Simulation summary

a photodiode's simulation (drift-diffusion, with r2SCANh's gap and AMSET on r2SCAN's bands) run on In7SbSi8O28 (C2, monoclinic), wavelength: 345, thickness: 1000, diameter: 30, bias: 2, gap: own, bands: semilocal finished: PD bandwidth = 0.14 GHz, quantum efficiency at a wavelength of 345 nm = 32 %, efficiency-bandwidth product = 0.05 GHz, photodiode saturation current density = 54.4 A/cm²